Calculated properties

monoclinic HfO<sub>2</sub>(-111) hydroxylated to 2.3 bridged and 2.3 terminal OH groups/nm², surface O atom (bonded to H and Hf, and to Si of the adsorbate; accepting an H bond from O; level with the adsorbate-free surface's top heavy atom) beside intact adsorbed SiH3(NMe2), coverage 0.76 per nm²
functional: r²SCAN ΔSCF on r²SCAN+rVV10 geometries
remark: its lab check passed, but had no case like this
E<sub>B</sub>(O 1s) (adsorbate-free surface E<sub>vac</sub> = 0, calibrated to one experimental line): 537.66 eV
O 1s core-level shift with respect to the substrate line: 2.45 eV
O 1s initial-state shift vs. the substrate line: 1.27 eV
final-state relaxation term in BE(O 1s) − BE(substrate O 1s): 1.18 eV

Rh(EtCp)(cod) adsorbed on Rh(211) precovered with 7.9 O per nm², 1.78 nm² cell, cod: 1,5-cyclooctadiene
functional: optB88-vdW//rev-vdW-DF2
remark: the same calculation in rev-vdW-DF2 missed its lab check on clean surfaces; an adsorbate's ring lies on the surface, and has nearly left its metal; an adsorbed state may be short-lived; the clean surface was searched harder than the layer; it binds differently on the clean surface
change in adsorbate binding energy from the clean surface (positive = weakened, negative = strengthened): 1.33 eV

a-InGaO (In:Ga = 2:1), O atom (bonded to 2 In and 1 Ga; to 3 In and 1 Ga without the defect; 2.15 Å from the defect) at an O vacancy (charge +2; the missing O was bonded to 2 In and 1 Ga; nearest metals Ga at 2.1 Å, In at 2.3 Å, In at 2.4 Å, In at 3.4 Å and In at 3.6 Å)
functional: r2SCAN meta-GGA
remark: such values missed their lab check; a learned potential made the glass
C_Q (e²qQ/h) of ¹⁷O: 5.31 MHz
quadrupole asymmetry parameter η: 0.19

H/Ru(0001) (1 ML, fcc hollow), C atom (in a molecule with no bond to the surface; bonded to 3 H and N; one of 2 alike) of intact adsorbed SiMe3(NMe2), coverage 0.99 per nm²
functional: r²SCAN ΔSCF on r²SCAN+rVV10 geometries
remark: not checked against measurements
core-level C 1s binding-energy shift (relative to C bonded to 3 H and N in gaseous SiMe3(NMe2), after adding the adsorbate-free surface's work function): -1.11 eV
initial-state C 1s CLS (ref.: C bonded to 3 H and N in gas-phase DMATMS, work function Φ of the adsorbate-free surface added): 0.55 eV
final-state contribution to the C 1s core-level shift relative to C bonded to 3 H and N in gas-phase SiMe3(NMe2) (work function of the adsorbate-free surface added): -1.66 eV

bilayer of GaSe-type GaInS2 (S-In-Ga-S from the bottom) on GaSe-type GaInS2 (S-Ga-In-S from the bottom) in AbbA CbbC stacking, sites lettered from the bottom, anions in capitals
functional: DFT-LDA
remark: not checked against measurements
valence band edge E<sub>v</sub> relative to the vacuum above the top surface: -5.961 eV
E<sub>CBM</sub> w.r.t. the vacuum above the top surface: -4.424 eV

an Al dangling bond (backed by three N) with added H near the interface of Si3N4 on the polar faces of Al0.25Ga0.75N, 0.7 Å into the Al0.25Ga0.75N from interface 1, the metal face, (0001), of Al0.25Ga0.75N against Si3N4
functional: HISS
remark: one site in one model; a lower structure may be missing; a form with H as a separate proton is probably lower; not checked against measurements
binding energy with respect to atomic H (positive = exothermic binding), q = 0 → 0: 3.73 eV
E<sub>b</sub> vs. free H atom (E<sub>F</sub> = E<sub>V</sub> of Al<sub>0.25</sub>Ga<sub>0.75</sub>N, positive when bound): 0.04 eV

gaseous SnMe3(NiPr2), name: (diisopropylamido)trimethyltin
functional: ωB97X-D3(BJ)
zero-point energy E<sub>ZP</sub>: 8.292 eV

fourth transition state in the aqueous cleavage of the Si-Sb bond of SiF3-SbH2 (a cluster model of antimony-doped silicon) by OH⁻, 3 further explicit waters, etchant at 1 mol/L, associative path; at this point: H transfer
functional: ωB97M-V/SMD//B3LYP-D4
intrinsic atomic orbital (IAO) charge on the Si center: 2.05 e
leaving-antimony IAO charge: -0.28 e

gaseous Zr(vinyl)4, name: tetravinylzirconium
functional: CCSD(T)//ωB97X-D3(BJ)
remark: not checked against measurements
IP_vert: 9.01 eV
adiabatic ionization energy (AIE) including structural rearrangement of the cation: 5.34 eV
adiabatic electron affinity E<sub>ea</sub>: 0.56 eV
vertical photodetachment energy of the anion: 0.90 eV

the aqueous oxidation of the Si-H bond of Si(OSiH3)2(SiH3)-H (a cluster model of silicon's native oxide) by ClO⁻, 3 further explicit waters, etchant at 1 mol/L, multistep oxidation
functional: r²SCAN-D4/SMD//B3LYP-D4
remark: this method missed its lab check; no saddle was found, so a constrained structure stands in for it; in ωB97M-V/SMD it lies below a neighboring minimum, so is no barrier from that side
Gibbs free energy of the first transition state (Si-O bond formation) relative to the separated reactants at 25 °C: 30.7 kJ/mol

fluorite calcium fluoride, La–vacancy defect pair (La<sub>Ca</sub>–V<sub>F</sub>), in its lowest form at each charge
functional: DD-r²SCAN
remark: the supercell may bias an open shell's anisotropy; not checked against measurements
strain derivative of the defect formation energy, dE_f/dε, for biaxial tension in the (001) plane, q = +1, E<sub>F</sub> at the VBM: -89 meV/%
strain derivative of the defect formation energy for uniaxial stress along [110] (tensile strain positive), charge state +1, E<sub>F</sub> at the VBM, minimum over defect orientations: -30 meV/%
max ∂E<sub>form</sub>/∂ε for [110] uniaxial stress, tension positive, maximum taken over orientations, charge state q = +1, ε<sub>F</sub> = VBM: -20 meV/%

interstitial H near the interface of orthorhombic HfO2(100) on amorphous SiO2, 4.0 Å into the orthorhombic HfO2 from interface 2, bonded to 1 O at charge +1, bonded to 3 Hf at charge -1
functional: HISS
remark: one site in one model; a metastable level in HSE06; the H stays a proton, with its electrons on the stack's own atoms; the same calculation in HSE06 missed its lab check
CTL (+1/0) relative to the o-HfO<sub>2</sub> VBM: 5.95 eV
CTL (0/-1) relative to the o-HfO<sub>2</sub> VBM: 3.35 eV

zinc telluride (F-43m), cleavage on the (111) plane
functional: r2SCAN meta-GGA
remark: this method missed its lab check; may depend on the slab's thickness; leaves out plastic flow and lattice trapping
minimum Griffith mode-I fracture toughness over crack-front directions: 0.252 MPa m^0.5
ideally brittle (Griffith) mode I toughness, maximised over crack front orientation: 0.255 MPa m^0.5

aqueous-phase reaction between Si(NH<sub>2</sub>)<sub>2</sub>(NHSiH<sub>3</sub>)<sub>2</sub> and H<sub>2</sub>O<sub>2</sub> forming NH<sub>3</sub> and Si(NH<sub>2</sub>)(OOH)(NHSiH<sub>3</sub>)<sub>2</sub>, undissociated molecules at 1 mol/L in pure water, no explicit solvent
functional: ωB97M-V/C-PCM//B3LYP-D4
remark: checked against only a few measurements
reaction free energy at 25 °C: -39.4 kJ/mol

amorphous InGaZnO4 with 6.9 OH per nm², band of the bend of OH bonded to Ga and In (the lower in wavenumber of 2 such; one mode per cell) at the reacting site after the step O-H* + O-Si(SiCl3)Cl2* → (O)2Si(SiCl3)Cl* + HCl (earlier: Si2Cl6 binds at O-H and loses Cl as HCl; SiCl3 = trichlorosilyl), 1.2 nm² cell
functional: rev-vdW-DF2
remark: not checked against measurements; one small patch, and a learned potential made the glass; the product may have lower forms; less sure, as it couples to atoms that were held
IR band intensity per simulation cell (electric field along the surface normal): 11 km/mol

InF<sub>3</sub>(01-12), ligand transfer F* + CCl4 → Cl* + CFCl3, which hands Cl to a top In atom (originally bonded to 6 F), 1.17 nm² cell
functional: rev-vdW-DF2//r²SCAN+rVV10
remark: r2SCAN+rVV10 missed its lab check on barriers; the saddle may be that of another motion
intrinsic activation energy (relative to the adsorbed reactant): 0.97 eV
energy of the transition state relative to the isolated reactants: 0.67 eV
activation energy of the reverse reaction, measured from the adsorbed products: 1.09 eV

gas-phase protolysis Al(CH3CH(CH3)O)(CH3)2 + CH3C(O)OH → Al(CH3CH(CH3)O)(CH3C(O)O)(CH3) + CH4
functional: ωB97M-V//ωB97X-D3(BJ)
remark: this method missed its lab check on activation energies
activation enthalpy at 298 K relative to the separated reactants on the singlet surface: -74.1 kJ/mol

reaction Ni(dmap)2* → Ni(dmap)* + dmap* on Ni/Si-terminated NiSi(111) precovered with 7.8 Ni per nm², 1.54 nm² cell, dmap: 1-dimethylamino-2-propoxide
functional: r²SCAN+rVV10//rev-vdW-DF2
remark: the same calculation in rev-vdW-DF2 missed its lab check on clean surfaces' barriers; the barrier may be too high, as the path starts above the reactants' lowest state; the clean surface was searched harder than the layer; DFT didn't follow the whole path; it binds differently on the clean surface
change in transition-state energy from the clean surface, with both energies relative to the gas: 1.33 eV

BN, recoiling B atom, hexagonal BN structure, bonded to 3 N, 192-atom cell at 0 K, at r2SCAN+rVV10's lattice, kicked along [1 -0.49 -0.51 -0.02], 31° from pointing at a bonded neighbour, on a line that passes 0.1 Å from the B atom 2.5 Å ahead, one trajectory after a recoil of 67.5 eV
functional: r2SCAN meta-GGA
remark: not checked against measurements
E<sub>stored</sub> (relaxed defect configuration): 14.57 eV

clean Pd(111), Cl atom (in ClSi; bonded to Si) of reacted Si2Cl6 (split into Cl3Si (on Pd), 2 × Cl (on Pd) and ClSi (on Pd)), coverage 0.95 per nm²
functional: r²SCAN ΔSCF on r²SCAN+rVV10 geometries
remark: not checked against measurements; other products may be lower
Cl 2p3/2 binding energy shift relative to Cl bonded to Si in gas-phase Si<sub>2</sub>Cl<sub>6</sub> (work function of the adsorbate-free surface added): -2.10 eV
Cl 2p3/2 BE shift, initial-state part (adsorbate-free surface WF added, reference: Cl bonded to Si in gas-phase Si<sub>2</sub>Cl<sub>6</sub>): 0.22 eV
Cl 2p3/2 BE shift due to final-state effects, referenced to Cl bound to Si in Si<sub>2</sub>Cl<sub>6</sub> vapor (WF of the adsorbate-free surface added to the BE): -2.32 eV

gaseous Ru(vtms)(CO)3⁺, doublet, cation of: tricarbonyl(vinyltrimethylsilane)ruthenium
functional: ωB97X-D3(BJ)
net atomic charge of ruthenium in the Hirshfeld scheme: 0.35 e
Hirshfeld charge on the vinyltrimethylsilane ligand: 0.31 e
minimum Hirshfeld charge on a single CO ligand: 0.09 e
Hirshfeld charge of the most positive CO ligand: 0.13 e
Hirshfeld spin density on Ru: 0.91
Hirshfeld spin population on the vinyltrimethylsilane ligand: 0.07

stibnite antimony trisulfide, S-site F, on the 4c site with 3 Sb neighbours at a mean 2.75 Å
functional: HSE06 hybrid DFT
shortest F–Sb bond length, q = +1: 1.99 angstrom
F dopant offset from the lattice site at q = +1: 0.58 angstrom
shortest F–Sb bond length, q = -1: 1.99 angstrom
F dopant offset from the lattice site at q = -1: 1.07 angstrom

reaction Mo(N(CH3)2)4(g) + 12 HCOOH(g) → Mo(s) + 7 CO2(g) + 10 CO(g) + 12 H2(g) + 3 CH4(g) + 4 NH3(g)
functional: CCSD(T) with measured sublimation enthalpies
Δ<sub>r</sub>H(298 K): 1.38 eV

ZrSSe/ZrS<sub>2</sub> heterobilayer (ZrSSe on top, ordered S-Zr-Se from the bottom) under interlayer sliding from AbC AbC to AbC BcA stacking, sites lettered from the bottom, anions in capitals, strained to a common lattice
functional: HSE06-D3(BJ) on r²SCAN+rVV10 geometries
remark: not checked against measurements
electrostatic potential step change (top − bottom, in vacuum): -6.3 mV
2D switchable OOP polarization (half the absolute change in dipole moment per area): 0.028 pC/m

amorphous In-Ga oxide (In:Ga = 1:5), Ga atom (neighbours O at 1.78, 1.85 and 1.95 Å; H at 1.53 Å; nearest metal Ga at 3.17 Å; 1.53 Å from the defect) at an O vacancy holding two H (charge 0; as two H on metals; the missing O was bonded to 1 In and 2 Ga; nearest metals Ga at 1.6 Å, Ga at 2.1 Å, In at 2.4 Å, Ga at 3.2 Å and Ga at 3.6 Å)
functional: HSE06 ΔSCF on r²SCAN geometries
remark: not checked against measurements; a learned potential made the glass
ΔBE(Ga 2p) relative to the Ga mean in the defect-free film: -0.90 eV

a-InGaO (In:Ga = 1:2), O atom (bonded to 2 In and 2 Ga; 3.96 Å from the defect) at an O vacancy holding one H (charge -1; as H on metal; the missing O was bonded to 1 In and 2 Ga; nearest metals Ga at 1.6 Å, In at 1.7 Å, Ga at 2.1 Å, Ga at 3.2 Å and Ga at 3.8 Å)
functional: r2SCAN meta-GGA
remark: such values missed their lab check; a learned potential made the glass; metals trap two of the electrons, and in HSE06 such forms are almost never as stable as charge +1
C_Q (e²qQ/h) of ¹⁷O: -3.90 MHz
quadrupole asymmetry parameter η: 0.33

the gas-phase protolysis Pt(CH3)3Cp + N2H4 → Pt(NH2NH)(CH3)3 + CpH
functional: PW6B95-D3(BJ)//ωB97X-D3(BJ)
remark: the same calculation in ωB97M-V missed its lab check on activation energies; the saddle lies below the separated products
activation enthalpy at 298 K relative to the separated reactants on the singlet surface: 94.2 kJ/mol

cubic indium oxide, In-site Mn, C2-symmetric In site, charge +1, 3 unpaired electrons, no free-carrier scattering, 1e20 defects/cm³
functional: r²SCAN + T-matrix and Boltzmann transport
remark: this method missed its lab check on dopants that give free carriers; leaves out scattering by the defect's spin or reorientation
κ<sub>L</sub> (300 K, defect mass perturbation only): 13.1 W m⁻¹ K⁻¹

bare Co(0001), surface Co atom (bonded to H and 9 Co; level with the adsorbate-free surface's top heavy atom; one of 2 alike) beside the adsorbed product of the step B2H6 → H* + B2H5* (B2H6 dissociates at its B-H bond), coverage 1.19 per nm²
functional: PBEsol ΔSCF on r²SCAN+rVV10 geometries
remark: its lab check passed, but had no case like this; the product may have lower forms; about the mean of a spin-split line
Co 2p3/2 core-level shift with respect to the substrate line: -0.17 eV

a-SiOCN containing 11 at.% H (Si<sub>40</sub>O<sub>40</sub>N<sub>18</sub>C<sub>10</sub>H<sub>14</sub> cell), reaction Si-N + CH3OH → Si-OCH3 + H-N of one molecule with one Si-N bond, at one 1.74 Å bond picked for a low transition state, with the attacked Si bonded to 1 O and 3 N, and the leaving N to 3 Si at angles of 110° and 115° to the bond
functional: r²SCAN+rVV10
remark: the glass is a bond-switching model
zero-point correction ΔE<sub>ZPE</sub> for the intact molecule adjacent to the bond before reaction (vs. isolated molecule and pristine glass): 0.05 eV

gallium phosphide (F-43m), Si on Ga's site at the perfect screw dislocation, Burgers vector 1/2⟨110⟩, line along ⟨110⟩, core structure: glide set, reconstructed with a double period, one defect per 15.4 Å of line
functional: HSE06 on r²SCAN geometries
remark: the same calculation in r2SCAN missed its lab check in Si
defect–dislocation binding energy for q = +1, positive for attraction: 0.20 eV

SiH<sub>3</sub>Cl(ads) → SiH<sub>3</sub>(ads) + Cl(ads) on tetragonal MoSi<sub>2</sub>(112) (Si termination, Cl precoverage 8.1 nm⁻²), 1.24 nm² cell
functional: harmonic transition-state theory on rev-vdW-DF2
remark: this method missed its lab check on clean surfaces' barriers; the surface itself rearranges; the layer has a lower arrangement that the search missed; may include a further rebuilding of the surface
log10 k<sub>fwd</sub> (s⁻¹) at 200 °C: -13.9
log10 k<sub>fwd</sub> (s⁻¹) at 300 °C: -9.5
log10 k<sub>fwd</sub> (s⁻¹) at 400 °C: -6.3